Simulation summary

1. methylated amorphous SiO2 (a model of SiOCH), with 2.8 Si-CH3 and 1.4 OH per nm², reaction O-H* + Ru(EtCp)2 → O-Ru(EtCp)* + EtCpH (Ru(EtCp)2 = bis(ethylcyclopentadienyl)ruthenium) at a full inhibitor layer of (dimethylamino)dimethyl(3,3,3-trifluoropropyl)silane (bound by SiMe2(C2H4CF3)(NMe2) + H* → SiC5H10F3* + C2H7N; 0.7 per nm²), 1.45 nm² cell, gas at 10 Pa: transition-state theory on HSE06-D3(BJ)//r²SCAN+rVV10 (remark: not checked against measurements; an unconfirmed saddle; includes a rearrangement of the surface; one patch of a glass that a learned potential made; the slab may have a lower form; with estimated vibrations) log10 of the net rate per site in s⁻¹ at 150 °C, ignoring competing reactions -25.0, log10 of the net rate per site in s⁻¹ at 250 °C, ignoring competing reactions -20.0, log10 of the net rate per site in s⁻¹ at 350 °C, ignoring competing reactions -16.9
2. clean Ru(0001) surface, reaction [C6H17NSi2]H* + Hf(NMe2)4 → [C6H17NSi2]Hf(NMe2)3* + HNMe2 (Hf(NMe2)4 = tetrakis(dimethylamido)hafnium) at a full inhibitor layer of hexamethyldisilazane (bound by SiMe3(NHSiMe3) → Si2C6H18N* + ½ H2; 1.9 per nm²), 1.57 nm² supercell, gas pressure 10 Pa: transition-state theory on optB88-vdW//r²SCAN+rVV10 (remark: not checked against measurements; other bonds change too; with estimated vibrations) log10 of the net rate per site in s⁻¹ at 150 °C, ignoring competing reactions -2.3, log10 of the net rate per site in s⁻¹ at 250 °C, ignoring competing reactions -3.2, log10 of the net rate per site in s⁻¹ at 350 °C, ignoring competing reactions -3.7